Computed values

Crystal & Symmetry & Method & Theoretical band gap [eV] & experiment \\
\hline
AgGaP2Se6 & P-31c & HSE06 & 1.38 & AgGaP2Se6 (β, trigonal): band gap 1.91 eV \\
HgHf(BO3)2 & R-3 & r2SCANh & 3.80 & - \\
PdK2S2 & Immm & HSEsol & 2.23 & - \\
KAg2BaTe4 & I4mm & r2SCAN & 0.00 & - \\
KMoCl4 & P-1 & HSE06 & 3.51 & - \\
CrK2SbF6 & R-3m & r2SCAN+U & 1.34 & - \\
NaBF4 & I-42m & PBE & 7.63 & - \\
Sn3S2I2 & C2/m & HSEsol & 1.02 & - \\